trigonal Cu2Ni (P-3m1) was studied in r2SCAN+rVV10, where its V/N equals 10.9 Å³/atom. Cs3KAg4F12 (P422) was studied in SevenNet-l3i5 (machine-learned potential), where its V/N equals 18.1 Å³/atom.